Formula	Case	Functional	Remark	Thermodynamically stable charge state for all Fermi levels in the In0.5Ga0.5As gap [e]
N on As's site with added H near the interface of Al2O3 on As-terminated In0.5Ga0.5As(001)	distance from interface 1 3.8 Å, within In0.5Ga0.5As, upper (001) face ending in As and adjoining Al2O3	r²SCAN	one site in one model; shallow levels aren't counted	1